| crystal | space group | method | compression modulus [GPa] | measured |
|---|---|---|---|---|
| Zr2TiC2 | C2/m | r²SCAN | 174 | - |
| InSn₄Te₅ | R3̄m, rhombohedral | r2SCAN+rVV10 | 47 | - |
| zinc blende beryllium oxide | - | r²SCAN | 225 | BeO (wurtzite, P63mc): bulk modulus = 212 GPa (isothermal) |
| Sr4GaSi3 | Pmm2 | r2SCAN+rVV10 | 45 | - |
| Nb₉Mo₇ | P4/mmm, tetragonal | r²SCAN | 217 | - |
| Te₅O₄F₂₂ | I4₁/a, tetragonal | r²SCAN | 8 | - |
| CaCuIn5 | P4/mmm | r²SCAN | 52 | - |
| Ti₈C₃N₄ | R3̄m, rhombohedral | r²SCAN | 255 | - |